DFT results

CsAgSnCl6(11-20) [P312, #149], slab thickness = 10.2 Å
functional: LDA
electron affinity χ: 5.2 eV

Hf4ZrSe10 [C2/m, #12], neutral point defect V_Hf (site 2 of 2), relative to the pure elements, supercell of 45 atoms
functional: MACE-MPA-0+D3(BJ) (machine-learned potential)
remark: doubtful: the cell, or its vacuum, may be too small for this result
formation energy: 6.5 eV